Al3ScN4 in Pm, Si dopant on a N site (site 2 of 4), 6.25% Si doping by PBEsol => lattice constant a 5.219 Å, lattice constant b 3.220 Å, lattice constant c 5.657 Å, mean distance from the doped site to its 4 nearest neighbours 2.349 Å, change in volume per atom 4.995 %
SnTe (stannous telluride) in Immm, Pb dopant on a Sn site, 1-in-16 doping, with -2% equibiaxial strain parallel to (110) by PBEsol => lattice constant a 4.349 Å, lattice constant b 4.526 Å, lattice constant c 6.150 Å, mean distance from the doped site to its 6 nearest neighbours 3.154 Å, change in volume per atom 0.267 %